{"formula": "amorphous InGaZnO4 of low density (4.75 g/cm³)", "case": "Zn atom (bonded to 4 O; 3.54 Å from the defect) at an O vacancy holding one H (charge +1; as H on metal; the missing O was bonded to 2 In, 1 Ga and 1 Zn; nearest metals Zn at 2.1 Å, Ga at 2.2 Å, In at 2.6 Å, In at 2.7 Å and Ga at 3.3 Å)", "xc": "r2SCAN", "remark": "such values missed their lab check; a learned potential made the glass", "⁶⁷Zn quadrupolar coupling constant C_Q [MHz]": 34.8, "EFG asymmetry parameter η": 0.11}